compound; space group; functional; result
Mn3P4; No. 12; r²SCAN; "states at the Fermi level per eV per atom of its element (Mn 3d) 0.45; states at the Fermi level per eV per atom of its element (P 3p) 0.15"
Pt2Rh3Y8; No. 65; r²SCAN; "states at the Fermi level per eV per atom of its element (Y 4d) 0.93; states at the Fermi level per eV per atom of its element (Rh 4d) 0.27; states at the Fermi level per eV per atom of its element (Pt 5d) 0.065"
PtCo5Mn6; No. 71; r²SCAN; "states at the Fermi level per eV per atom of its element (Mn 3d) 0.62; states at the Fermi level per eV per atom of its element (Co 3d) 0.74; states at the Fermi level per eV per atom of its element (Pt 5d) 0.35"
Pt3Ti2Hf3; No. 193; r²SCAN; "states at the Fermi level per eV per atom of its element (Hf 5d) 0.64; states at the Fermi level per eV per atom of its element (Ti 3d) 0.79; states at the Fermi level per eV per atom of its element (Pt 5d) 0.12"